| Crystal | Space group | Method | Remark | Result |
|---|---|---|---|---|
| ordered BeSe0.5S0.5 | No. 122 | DFT (r2SCAN) | signs depend on the cell's orientation | piezoelectric strain tensor component d14 3.2 pC/N; piezoelectric strain tensor component d36 3.2 pC/N |
| P-Cu2MoS4 | - | r2SCAN+rVV10 and r2SCAN | signs depend on the cell's orientation | piezoelectric strain tensor component d14 3.7 pC/N; piezoelectric strain tensor component d36 3.7 pC/N |
| Cu2Al2TeSe3 | C2 | DFT (r2SCAN) | signs depend on the cell's orientation | piezoelectric strain tensor component d34 -0.7 pC/N; piezoelectric strain tensor component d36 -0.2 pC/N |
| B2O5Sn2 | No. 1 | DFT (r2SCAN) | signs depend on the cell's orientation | piezoelectric strain tensor component d21 1.9 pC/N; piezoelectric strain tensor component d22 -2.6 pC/N; piezoelectric strain tensor component d23 -0.8 pC/N; piezoelectric strain tensor component d24 4.2 pC/N; piezoelectric strain tensor component d25 1.6 pC/N; piezoelectric strain tensor component d26 -11.0 pC/N |